DFT results

r²SCAN run on KZn2(BO3)Br2 (space group R32) finished: mean atomic volume = 22.4 Å3/atom
r²SCAN run on AgYSe2 (space group P212121) finished: enthalpy of formation = -1.43 eV atom⁻¹
r²SCAN run on BiZrO3F3 (space group R3), no spin finished: modulus of rigidity (G) = 35 GPa, E = 76 GPa
r²SCAN run on Ti4FeP (space group I422) finished: calculated energy gap = 0.00 eV